ScGeBiTe4, sheet by r2SCAN → harmonic average of the effective mass of holes over crystal directions 0.422 m_0
Rb4BeAsP [R3m] by WC → harmonic average of the effective mass of holes over crystal directions 1.686 m_0
SnGeSTe [Pm], +3% uniaxial strain along [010], other dimensions held by r2SCAN+rVV10 → harmonic average of the effective mass of holes over crystal directions 0.268 m_0, strain energy 5.061 meV per atom, uniaxial stress (tension positive) 2.083 GPa
CH4 (methane) [I-43m], at 1.5 GPa by rVV10 (remark: doubtful: two programs disagree under rVV10) → harmonic average of the effective mass of holes over crystal directions 1.513 m_0
YAlGeO5 [Pbam], +1.12% shear strain between [100] and [001] by PBEsol (remark: doubtful) → harmonic average of the effective mass of holes over crystal directions 1.300 m_0
SiC2N4 [Pn-3m] by mBJ (remark: doubtful) → harmonic average of the effective mass of holes over crystal directions 1.346 m_0
Cl [Pbca], at 4 GPa by LDA → harmonic average of the effective mass of holes over crystal directions 1.041 m_0
IBr3 [P-1] by LDA → harmonic average of the effective mass of holes over crystal directions 2.092 m_0
CsKH2I4 [I422] by SCAN → harmonic average of the effective mass of holes over crystal directions 0.893 m_0
C6H5PO3 [P21/m], at 1 GPa by rVV10 → harmonic average of the effective mass of holes over crystal directions 2.301 m_0
Cs3K2AgSb2 [R-3m], -2.4% biaxial strain in the (10-10) plane by PBEsol (remark: doubtful) → harmonic average of the effective mass of holes over crystal directions 1.009 m_0
Mg2TaN3 [C2/c], -0.75% uniaxial strain along [010] by r2SCAN → harmonic average of the effective mass of holes over crystal directions 0.606 m_0, strain energy 0.278 meV per atom, uniaxial stress (tension positive) -0.857 GPa